DFT results

compound & symmetry & case & functional & result \\
\hline
PtIn$_{7}$Se$_{20}$ & P1, triclinic & - & r2SCAN+rVV10 & bulk elastic modulus 17 GPa \\
Sr7Co6O19 & P2/c & - & r²SCAN & shear modulus G 55 GPa; elastic modulus (E) 144 GPa \\
doubly ordered perovskite NaYNiWO$_{6}$ & - & - & r²SCAN & D$_{calc}$ 6.64 g/cm^3; energy above the lowest-energy combination of other phases 9 meV atom⁻¹; cohesive energy (E$_{coh}$) 6.02 eV per atom \\
KMg$_{4}$(PO$_{4}$)$_{3}$ & P-1, triclinic & - & r²SCAN & mean atomic volume 11.9 A^3/atom \\
YPdCu & Cmcm & - & r²SCAN & D$_{calc}$ 7.69 g/cm^3; energy above the lowest-energy combination of other phases 46 meV atom⁻¹; cohesive energy (E$_{coh}$) 4.63 eV per atom; density of states at the Fermi level 0.54 per eV per atom \\
TmPt$_{3}$Ga$_{2}$(10-14) surface & P6$_{3}$/mmc, hexagonal & - & r²SCAN & surface energy σ 1.44 J/m^2 \\
Ti$_{2}$BeSi$_{2}$ & P4/mbm, tetragonal & - & r²SCAN & mean atomic volume 13.8 A^3/atom \\
andalusite (Al$_{2}$SiO$_{5}$) & - & - & r2SCAN, without spin-orbit coupling, over all directions & average electron effective mass 0.47 m_e \\
LiInSe2 & Pna21 & - & r2SCAN+rVV10 & shallow-donor binding energy in the hydrogenic effective-mass approximation 58.5 meV; orbit radius of a donor electron in the hydrogenic model 15.3 Å; ε$_{static}$ (point-charge screening) 8.1 \\
YFe2GaC & Cmcm & - & r²SCAN & D$_{calc}$ 6.56 g/cm^3; energy above the lowest-energy combination of other phases 54 meV atom⁻¹; cohesive energy (E$_{coh}$) 5.08 eV per atom; density of states at the Fermi level 0.42 per eV per atom \\
breithauptite (nickel monoantimonide) & - & (10-10) surface, nonmagnetic calculation & r²SCAN & work function 4.68 eV \\
In8Te3Se16S & I4/m & - & r2SCAN+rVV10 & mean atomic volume 27.9 A^3/atom \\